Computed values

Mn diffusion along the symmetrical [1-10] tilt boundary (Σ = 3, (112) boundary plane) in face-centred cubic Cu by DFT (PBEsol) (remark: the same calculation in r2SCAN missed its lab check) -> Mn_Cu–V_Cu pair migration barrier along [1-10] 0.57 eV, Mn_Cu–V_Cu pair migration barrier along [11-1] 0.83 eV, Mn interstitial/interstitialcy migration energy, [1-10] direction 0.77 eV, Mn interstitial/interstitialcy migration energy, [11-1] direction 0.78 eV